Computed values

[r²SCAN ΔSCF on r²SCAN+rVV10 geometries] α-cristobalite SiO2(101) with 4.9 single silanols per nm², C atom (in a molecule with no bond to the surface; bonded to 3 H and C; one of 3 alike) of intact adsorbed PEt3, coverage 0.61 per nm² (remark: not checked against measurements): core-level C 1s binding-energy shift (relative to C bonded to 3 H and C in gaseous PEt3) = -0.17 eV, initial-state part of the C 1s shift (relative to C bonded to 3 H and C in gaseous PEt3) = 0.52 eV, final-state (screening) part of the C 1s shift (relative to C bonded to 3 H and C in gaseous PEt3) = -0.69 eV